LaRhSn2 (R-3m, no. 166) was studied in DFT (PBEsol), where its density of states within about 0.4 eV of the Fermi level equals 0.516 states/eV per atom.
Within HSE06 hybrid DFT, a Zn-on-In substitution (Zn_{In}) in Rh2PtIn (P4/mmm, no. 123) (on 1 of 8 sublattice sites) is found to have a density of states within about 0.4 eV of the Fermi level of 0.534 states/eV per atom.
LiSnS2 (R-3m, no. 166) was studied in MS2, where its density of states within about 0.4 eV of the Fermi level equals 0.352 states/eV per atom.
Within HSE06 hybrid DFT, Ru3Sn2S2 (R-3m, no. 166) is found to have a density of states within about 0.4 eV of the Fermi level of 0.678 states/eV per atom.
Within HSE06 hybrid DFT, Ga4As3N (Pm-3m, no. 221) is found to have a density of states within about 0.4 eV of the Fermi level of 0.377 states/eV per atom.
A neutral Sb vacancy defect (Vac_{Sb}) (site 1 of 3) in Sr2PtNi3Sb4 (P-4m2, no. 115) (30-atom host supercell) was studied in optB88-vdW, where its density of states within about 0.4 eV of the Fermi level equals 0.597 states/eV per atom.
Within vdW-DF3-opt2, a Ge-on-Si substitution (Ge_{Si}) (site 6 of 8) in Mo2Co2Ni3Si8 (R3m, no. 160) (on 1 of 24 sublattice sites) is found to have a density of states within about 0.4 eV of the Fermi level of 0.452 states/eV per atom.
A neutral Pd-on-Mo antisite (Pd_{Mo}) in MoPd4 (I4/m, no. 87) (30-atom host supercell) was studied in HSE12s, where its density of states within about 0.4 eV of the Fermi level equals 0.617 states/eV per atom.
Within HSE06 hybrid DFT, Sc2AuAl3 (R-3m, no. 166) is found to have a density of states within about 0.4 eV of the Fermi level of 0.546 states/eV per atom.
Within SOGGA, a Nb-on-Zr substitution (Nb_{Zr}) (site 3 of 3) in Zr5Ti3N8 (P4/mmm, no. 123) (5% Nb doping) is found to have a density of states within about 0.4 eV of the Fermi level of 0.390 states/eV per atom.
Within HSE06 hybrid DFT, Zr4CuSe4S4 (F-43m, no. 216) is found to have a density of states within about 0.4 eV of the Fermi level of 0.263 states/eV per atom.
A neutral Sn vacancy in CaCuSn (Pnma) (24-atom cell) was studied in r2SCAN meta-GGA, where its density of states within about 0.4 eV of the Fermi level equals 0.418 states/eV per atom.
Ni5CuGe2 (Pbam, no. 55) was studied in r2SCAN meta-GGA, where its density of states within about 0.4 eV of the Fermi level equals 0.493 states/eV per atom.
A Co-on-Au substitution (Co_{Au}) in Nb3Au2 (I4/mmm, no. 139) (25% Co doping) was studied in HSE06 hybrid DFT, where its density of states within about 0.4 eV of the Fermi level equals 0.597 states/eV per atom.
A neutral Ta vacancy (site 2 of 2) in Hf3Ta2S3Se7 (P3m1) (45-atom cell) was studied in optB88-vdW, where its density of states within about 0.4 eV of the Fermi level equals 0.257 states/eV per atom.
CaAuBi (Cmc2_1, no. 36) was studied in r2SCAN meta-GGA, where its density of states within about 0.4 eV of the Fermi level equals 0.177 states/eV per atom.
A Ni-on-Ge substitution (Ni_{Ge}) in WGe2 (I4/mmm, no. 139) (25% Ni doping) was studied in revTPSS, where its density of states within about 0.4 eV of the Fermi level equals 0.837 states/eV per atom.
Ca2SrFeO6 (I4/m, no. 87) was studied in vdW-DF (remark: doubtful: the run may have ended in a false, metastable or unconverged electronic or spin state), where its density of states within about 0.4 eV of the Fermi level equals 0.448 states/eV per atom, its spin polarisation near the Fermi level equals 10.27 % and its largest spin moment on one atom equals 2.409 μB.
Within r2SCAN meta-GGA, an As-on-Ti substitution (As_{Ti}) in TiAu2 (I4/mmm, no. 139) (on 1 of 9 sublattice sites) is found to have a density of states within about 0.4 eV of the Fermi level of 0.496 states/eV per atom, a spin polarisation near the Fermi level of 37.16 %, a net spin moment of the cell of 4.05 μB and a largest spin moment on one atom of 0.438 μB.
Within HSE06 hybrid DFT, Bi substituting for Ge in La3GeS2 (P-3m1) (1 in 4) is found to have a density of states within about 0.4 eV of the Fermi level of 0.320 states/eV per atom.
Within r2SCAN meta-GGA, an In-on-Sn substitution (In_{Sn}) in NbNiSn (P6_3/mmc, no. 194) (on 1 of 12 sublattice sites) is found to have a density of states within about 0.4 eV of the Fermi level of 0.773 states/eV per atom.
Ba2CaNi3Sn3Ge6 (Fmm2, no. 42) was studied in r2SCAN meta-GGA, where its density of states within about 0.4 eV of the Fermi level equals 0.389 states/eV per atom and its energy of mixing from BaNiSnGe2 and CaNiSnGe2 in the I4mm structure equals 6.022 meV/atom.
Hf5Si3 (P63/mcm) was studied in TASK, where its density of states within about 0.4 eV of the Fermi level equals 0.397 states/eV per atom.
A Pb-on-Ga substitution (Pb_{Ga}) in PtNi5Ga2 (I4/mmm, no. 139) (on 1 of 8 sublattice sites) was studied in r2SCAN meta-GGA, where its density of states within about 0.4 eV of the Fermi level equals 0.617 states/eV per atom, its spin polarisation near the Fermi level equals -52.48 %, its net spin moment of the cell equals 7.431 μB and its largest spin moment on one atom equals 0.494 μB.
SrCuSb (P6_3/mmc, no. 194) was studied in BEEF-vdW, where its density of states within about 0.4 eV of the Fermi level equals 0.195 states/eV per atom.
A Zr-on-Ti substitution (Zr_{Ti}) in Ta5Ti2C7 (R-3m, no. 166) (16.7% Zr doping) was studied in r2SCAN meta-GGA, where its density of states within about 0.4 eV of the Fermi level equals 0.281 states/eV per atom.
Within DFT (PBEsol), a neutral Fe-on-Mn antisite (Fe_{Mn}) (14-fold site) in YMn8Fe4 (I4/mmm, no. 139) (26-atom host supercell) (remark: doubtful: it relaxed to a cell whose proportions differ from the given one's by over 8%) is found to have a density of states within about 0.4 eV of the Fermi level of 1.313 states/eV per atom, a spin polarisation near the Fermi level of 5.34 %, a net spin moment of the cell of 7.078 μB and a largest spin moment on one atom of 1.820 μB.
VCu2Ni (I-4m2) was studied in r2SCAN meta-GGA, where its density of states within about 0.4 eV of the Fermi level equals 0.784 states/eV per atom, its spin polarisation near the Fermi level equals 38.23 % and its largest spin moment on one atom equals 1.277 μB.
Within BEEF-vdW, a Se-on-Te substitution (Se_{Te}) in kotulskite (PdTe) (P6_3/mmc, no. 194) (on 1 of 16 sublattice sites) is found to have a density of states within about 0.4 eV of the Fermi level of 0.567 states/eV per atom.